{"compound": "orthorhombic yttrium fluoride", "system": "substitutional Re impurity at the Y site", "method": "DFT (r2SCAN)", "remark": "this charge state isn't settled", "r_min(Re–F), charge state q = -4 [Å]": 2.10, "off-center displacement of Re (charge state -4) [Å]": 1.26}